Simulation summary

[r2SCAN + spin-orbit coupling] β-gallium(III) nitride: Eg (r2SCAN+SOC) = 2.17 eV [experimental value: band gap 3.3 eV (zincblende, 0 K, direct)]
[r2SCAN+rVV10] BaCaN (R3m): B0 = 29 GPa
[DFT (r2SCAN)] Ba2Pd4GaSn (P-3m1): calculated Eg = 0.00 eV
[DFT (r2SCAN)] HfGeSi (Cmcm): B0 = 127 GPa
[DFT (r2SCAN)] TiNb3Fe8 (R3m): V/N = 13.6 Å³/atom
[r2SCAN + spin-orbit coupling] FeInF6 (P-31c): magnetic anisotropy constant K = -0.15 MJ/m³, magnetocrystalline anisotropy energy = -0.10 meV per magnetic atom
[r2SCAN+rVV10] commensurate CDW 1T-tantalum diselenide (P-1): average Ta Bader charge = 1.66 e, average Se Bader charge = -0.83 e
[DFT (r2SCAN)] V2Pd9Ag (P4/mmm): V 3d orbital occupancy per atom = 3.6, barycentre of the filled part of the V 3d band referenced to the Fermi energy = -2.03 eV, Pd 4d orbital occupancy per atom = 9.3, barycentre of the filled part of the Pd 4d band referenced to the Fermi energy = -2.86 eV, Ag 4d orbital occupancy per atom = 9.8, barycentre of the filled part of the Ag 4d band referenced to the Fermi energy = -4.28 eV